When tetragonal Ba3Sn2RuO9 [P4/mmm, no. 123] is calculated with r²SCAN, the shear modulus of elasticity is 100 GPa and the modulus of elasticity in tension is 249 GPa.
We ran r²SCAN on hexagonal YRh2Si [P6_3/mmc, no. 194] and found that its magnetic moment is 0.0 μB per atom.
We ran r²SCAN on tetragonal K2BaIrO4 [I-4m2, no. 119] and found that its ρ_calc is 5.53 g/cm3 and its energy above the convex hull of competing phases is -34 meV atom⁻¹.
When NaLa7Ru3Rh4Si5 [Imm2] is calculated with r²SCAN, the formation enthalpy is -0.8 eV/atom.